Simulation summary

r2SCAN+rVV10 predicts that TiGeTe4 [P2/m] has a formation energy from the elements of -0.36 eV per atom.
r2SCAN gives NaSmO2 [I41/amd] a formation energy from the elements of -2.95 eV per atom.
r2SCAN+rVV10 gives In2GeTe [R-3m] a formation energy from the elements of -0.09 eV per atom.
r2SCAN+rVV10 predicts that Ge1 Hg2 Te4 [I4̄] has a formation energy from the elements of -0.13 eV per atom.
r2SCAN predicts that Gd1 In5 Rh1 [P4/mmm] has a formation energy from the elements of -0.54 eV per atom.
r2SCAN predicts that B1 La4 O10 Sc4 [C2/m] has a formation energy from the elements of -3.24 eV per atom.
r2SCAN predicts that Al2 Pd3 [Pnma] has a formation energy from the elements of -0.85 eV per atom.
r2SCANh predicts that Mg16 O48 Sn15 Ti1 [R3] has a formation energy from the elements of -2.37 eV per atom.
r2SCAN predicts that monoclinic La₂Ti₂O₇ has a formation energy from the elements of -3.64 eV per atom.
r2SCAN+rVV10 predicts that Al1 In2 N3 [I4̄m2] has a formation energy from the elements of -0.59 eV per atom.
r2SCAN gives Ag1 La5 Te4 [Immm] a formation energy from the elements of -1.49 eV per atom.
r2SCAN+rVV10 gives Ag2 Hg1 Se1 Si1 Te3 [Cm] a formation energy from the elements of -0.14 eV per atom.
When SiC (F-43m) is measured, the formation enthalpy is -65.3 kJ/mol (cubic, beta, 298.15 K). r2SCAN+rVV10 gives beta-SiC a formation energy from the elements of -0.32 eV per atom.
Measurements on BaWO4 (I41/a) find a formation enthalpy of -1703 kJ/mol (298 K). r2SCAN gives BaWO₄-II a formation energy from the elements of -2.84 eV per atom.
r2SCAN+rVV10 predicts that CuIn24As7Se48 [P1] has a formation energy from the elements of -0.49 eV per atom.
r2SCAN+U gives Fe1 O8 P2 Zn2 [P2₁/c] a formation energy from the elements of -2.21 eV per atom.
r2SCAN gives Zr4SiC2 [Cmcm] a formation energy from the elements of -0.89 eV per atom.
r2SCAN predicts that Pd3 Pt2 [I4/mmm] has a formation energy from the elements of -0.03 eV per atom.
r2SCAN predicts that Fe31 Ga16 Ti16 [I4̄3m] (non-spin-polarized) has a formation energy from the elements of -0.13 eV per atom.
When ZnP2 (P43212) is measured, the formation enthalpy is -101.7 kJ/mol (tetragonal, 298 K). r2SCAN+rVV10 predicts that tetragonal ZnP₂ has a formation energy from the elements of -0.31 eV per atom.
B3LYP gives In1 P1 S1 Zn1 [R3m] a formation energy from the elements of -0.65 eV per atom.
HSEsol predicts that As1 Cd8 Sb15 Si8 [C2] has a formation energy from the elements of 0.01 eV per atom.
r2SCAN+rVV10 gives Cu1 Na3 Se2 [R3̄c] a formation energy from the elements of -0.96 eV per atom.
r2SCAN+rVV10 predicts that K3Zn2F7 [I4/mmm] has a formation energy from the elements of -2.90 eV per atom.